## aminated m-HfO$_2$(001) with 3.8 bridging NH$_2$/nm² and 3.8 bridging OH/nm², surface O atom (bonded to H and 2 Hf; donating an H bond to Br; 0.4 Å below the adsorbate-free surface's top heavy atom) beside reacted HBr (split into Br (on Hf) and H (on O)), coverage 0.95 per nm²
r²SCAN on r²SCAN+rVV10 geometries results
remark: the surface is metastable, as it has a lower form; other products may be lower
Bader charge on O in the ground state: -1.33 e
Bader charge of O with the core hole (hole charge included): -0.83 e

## InGaZnO$_4$ in a low-density amorphous state at 5.24 g/cm³, O atom (bonded to 2 Ga and 1 Zn; 3.31 Å from the defect) at an O vacancy (charge 0; the missing O was bonded to 2 In and 1 Zn; nearest metals In at 1.6 Å, In at 1.7 Å, Zn at 2.2 Å, Ga at 3.2 Å and Zn at 3.3 Å)
r2SCAN results
remark: such values missed their lab check; a learned potential made the glass
oxygen-17 quadrupolar coupling C_Q: 4.85 MHz
quadrupole asymmetry parameter η: 0.85

## dissociation of adsorbed Ir(CH$_2$CHCH$_2$)$_2$ into adsorbed Ir(CH$_2$CHCH$_2$)(CH$_2$CHCH) and H on Ir(211)
optB88-vdW//rev-vdW-DF2 results
remark: this method puts whole depositions too far uphill
ΔE of reaction with adsorbates at infinite separation: -0.29 eV

## second transition state in the aqueous cleavage of the Zn-O bond of Zn(OH)(H2O)2-OIn(OH)2(H2O) (a cluster model of an oxide of In, Ga, Zn or Sn, such as IGZO or ITO) by HF with H3O⁺, 3 further explicit waters, etchant at 1 mol/L, its parts already together, a path on which the metal first binds the new group; at this point: Zn-O breaks
ωB97M-V/SMD//B3LYP-D4 results
partial charge on the central Zn from IAO population analysis: 1.58 e
leaving-oxygen IAO charge: -0.92 e